First-principles data

crystal; space group; system; functional; remark; result
SnZrO3; Pm-3m; on the lattice of PbZrO3; PBE; -; bulk modulus B 149 GPa
Mg3N2O8; P21/c; +2% uniaxial strain along [001], other dimensions held; PBE; -; calculated energy band gap 4.97 eV
W₃GeSi₅; Cm; +1.5% strain applied along the [010] axis; PET-OMAD-S (machine-learned potential); -; average volume per atom 13.8 Å3/atom
MoSeTe; P6̄m2; -; rVV10; -; average volume per atom 23.8 Å3/atom
Zn₃FeBr₈; -; sheet; r2SCAN; -; "density of states N(E) averaged over approximately E_F ± 0.2 eV 0.437 states/eV per atom; spin polarisation of the electronic states near the Fermi level -100 %; highest spin moment of any atom 3.581 μ_B"
lithium hexafluorozirconate; P3̄1m; +1% (0001) biaxial strain; SCAN; doubtful; m_h* (harmonic average over directions) 2.169 m_e
NaInTe₂; I4/mcm; at a pressure of 0.5 GPa; r2SCAN; -; electron effective mass 0.25 m_e
Sr₃RuFeO₆; R3̄c; -; PBE+U; -; ΔH_f -2.44 eV per atom